a-SiOCN containing 11 at.% H (Si40O40N18C10H14 cell), one He atom, at one cell's bottleneck, in a ring of 7 Si, 2 N and 5 O atoms, centred 1.76 Å from the nearest atom of the undisturbed glass, closest contact He to O 2.18 Å, at the transition state by r2SCAN+rVV10 (remark: the glass is a bond-switching model) -> highest harmonic normal-mode frequency of the gas species with the glass network fixed 620 1/cm, harmonic wavenumber ν̃ of the 2nd highest guest mode in a rigid glass matrix 340 1/cm
aluminum (Fm-3m), brittle cleavage along a (111) sheet of Co solutes occupying Al lattice sites, 3.63 Co per nm² or 1 per 4 primitive cells of the plane, neutral cell, cut between atomic planes 2.30 Å apart by r2SCAN (remark: this method missed its lab check) -> E_seg per Co atom (bulk → relaxed cleavage surface, negative values weaken cohesion) 0.26 eV, relative change in relaxed cleavage energy compared with the pristine crystal 7.9 %
Si dangling-bond defect of the N_2O≡Si type near the interface of Si2N2O on Si(001), 3.5 Å into the amorphous Si2N2O from interface 1, total charge 0, reaction: Si• + H2O → Si-OH + H by HISS (remark: one path at one site in one model; the released atom ends up bonded, not free; not checked against measurements) -> energy barrier from the initial state to the transition state 1.27 eV, reverse barrier 1.34 eV, reaction energy ΔE_r (E_FS − E_IS) -0.07 eV
non-crystalline In-Ga oxide of metal composition In:Ga = 3:1, O atom (bonded to 3 In and 1 Ga; 3.95 Å from the defect) at interstitial H (charge -1; as H on metal; nearest metals In at 1.8 Å, In at 1.9 Å, Ga at 2.8 Å, Ga at 3.2 Å and In at 3.5 Å) by LAK on r2SCAN geometries (remark: such values missed their lab check; a learned potential made the glass; usually not the lowest form at this charge) -> ¹⁷O quadrupolar coupling constant C_Q 2.42 MHz
bare Rh(111), F atom (bonded to C; F-C 1.38 Å; one of 2 alike) of intact adsorbed hexafluorobutadiene, coverage 1.01 per nm² by RPBE ΔSCF on r2SCAN+rVV10 geometries (remark: not checked against measurements) -> F 1s binding energy shift relative to F bonded to C in gas-phase C4F6 (1.35 Å from its heavy neighbor), with the adsorbate-free surface's work function added -3.87 eV
aqueous-phase Si–O bond scission in the SiO2 cluster model Si(OSiH3)F2-OSiH3 by CH3COOH, 3 further explicit waters, etchant at 1 mol/L, associative path by ωB97M-V/SMD//B3LYP-D4 (remark: this method missed its lab check) -> Δ‡G at 25 °C (greatest increase from the reactants or any preceding local minimum) 77.1 kJ/mol, common logarithm of the transition-state theory (TST) rate per bond per second in 1 molar etchant at 25 °C -0.7, dilute-limit log k at 25 °C (k = second-order Eyring rate constant per bond in M⁻¹ s⁻¹) -0.7
am-ZrB2, without spin by r2SCAN (remark: not checked against measurements; a learned potential made the glass; rough, from one cell) -> bulk modulus 190 GPa
non-crystalline In-Zn oxide of metal composition In:Zn = 1:1, Zn atom (bonded to 4 O; to 5 O without the defect; 2.53 Å from the defect) at an O vacancy (charge +2; the missing O was bonded to 3 In and 2 Zn; nearest metals In at 2.0 Å, In at 2.4 Å, Zn at 2.5 Å, Zn at 2.7 Å and In at 2.7 Å) by HSE06 on r2SCAN geometries (remark: such values missed their lab check; a learned potential made the glass) -> ⁶⁷Zn quadrupole coupling constant (C_Q) 12.1 MHz